r2SCAN+rVV10 run on amorphous Si58Y37Al5 oxynitride with 44% N (remark: a learned potential made the glass; this method failed its lab check; its conductivities tend to be low) finished: Allen–Feldman thermal conductivity κ_AF at 300 K = 0.854 W/mK, α(300 K) = 0.399 mm²/s
r2SCAN+rVV10 run on amorphous As37Ga23S40 (remark: a learned potential made the glass; this method failed its lab check; its conductivities tend to be low) finished: Allen–Feldman thermal conductivity κ_AF at 300 K = 0.217 W/mK, α(300 K) = 0.140 mm²/s
r2SCAN+rVV10 run on Zn-In-W-O glass (cation ratio Zn:In:W = 50:31:19) (remark: a learned potential made the glass; this method failed its lab check; its conductivities tend to be low) finished: Allen–Feldman thermal conductivity κ_AF at 300 K = 0.660 W/mK, α(300 K) = 0.269 mm²/s
r2SCAN+rVV10 run on amorphous Zr36Hf35La29 oxide (remark: a learned potential made the glass; this method failed its lab check; its conductivities tend to be low) finished: Allen–Feldman thermal conductivity κ_AF at 300 K = 0.809 W/mK, α(300 K) = 0.346 mm²/s
r2SCAN+rVV10 run on Ta-Hf-La-O glass (cation ratio Ta:Hf:La = 73:19:8) (remark: a learned potential made the glass; this method failed its lab check; its conductivities tend to be low) finished: Allen–Feldman thermal conductivity κ_AF at 300 K = 0.665 W/mK, α(300 K) = 0.298 mm²/s
r2SCAN+rVV10 run on La-Hf-Al-O glass (cation ratio La:Hf:Al = 47:30:23) (remark: a learned potential made the glass; this method failed its lab check; its conductivities tend to be low) finished: Allen–Feldman thermal conductivity κ_AF at 300 K = 0.740 W/mK, α(300 K) = 0.328 mm²/s
r2SCAN+rVV10 run on Hf23.6La9.5Zr5O42.7N19.2 glass (remark: a learned potential made the glass; this method failed its lab check; its conductivities tend to be low) finished: Allen–Feldman thermal conductivity κ_AF at 300 K = 0.763 W/mK, α(300 K) = 0.333 mm²/s
r2SCAN+rVV10 run on amorphous Al61Si25B14 oxide (remark: a learned potential made the glass; this method failed its lab check; its conductivities tend to be low) finished: Allen–Feldman thermal conductivity κ_AF at 300 K = 1.07 W/mK, α(300 K) = 0.503 mm²/s
r2SCAN+rVV10 run on amorphous Al65Si35 oxynitride with 50% N (remark: a learned potential made the glass; this method failed its lab check; its conductivities tend to be low) finished: Allen–Feldman thermal conductivity κ_AF at 300 K = 1.39 W/mK, α(300 K) = 0.616 mm²/s
r2SCAN+rVV10 run on Si15.7Al12.2Hf11.4O37N23.7 glass (remark: a learned potential made the glass; this method failed its lab check; its conductivities tend to be low) finished: Allen–Feldman thermal conductivity κ_AF at 300 K = 0.865 W/mK, α(300 K) = 0.381 mm²/s
r2SCAN+rVV10 run on B0.183C0.817:H glass (40 at.% H, ρ = 1.410 g/cm³) (remark: a learned potential made the glass; this method failed its lab check; its conductivities tend to be low) finished: Allen–Feldman thermal conductivity κ_AF at 300 K = 0.696 W/mK, α(300 K) = 0.431 mm²/s
r2SCAN+rVV10 run on amorphous Ge33Se51Te16 (remark: a learned potential made the glass; this method failed its lab check; its conductivities tend to be low) finished: Allen–Feldman thermal conductivity κ_AF at 300 K = 0.146 W/mK, α(300 K) = 0.116 mm²/s
r2SCAN+rVV10 run on amorphous Si36Ge24Te40 (remark: a learned potential made the glass; this method failed its lab check; its conductivities tend to be low) finished: Allen–Feldman thermal conductivity κ_AF at 300 K = 0.163 W/mK, α(300 K) = 0.124 mm²/s
r2SCAN+rVV10 run on amorphous As26Te40Se34 (remark: a learned potential made the glass; this method failed its lab check; its conductivities tend to be low) finished: Allen–Feldman thermal conductivity κ_AF at 300 K = 0.135 W/mK, α(300 K) = 0.109 mm²/s
r2SCAN+rVV10 run on Zr-Hf-La-Ti-O glass (cation ratio Zr:Hf:La:Ti = 28:27:23:22) (remark: a learned potential made the glass; this method failed its lab check; its conductivities tend to be low) finished: Allen–Feldman thermal conductivity κ_AF at 300 K = 0.858 W/mK, α(300 K) = 0.350 mm²/s
r2SCAN+rVV10 run on Sn-Ge-In-Zn-O glass (cation ratio Sn:Ge:In:Zn = 62:16:11:11) (remark: a learned potential made the glass; this method failed its lab check; its conductivities tend to be low) finished: Allen–Feldman thermal conductivity κ_AF at 300 K = 0.760 W/mK, α(300 K) = 0.311 mm²/s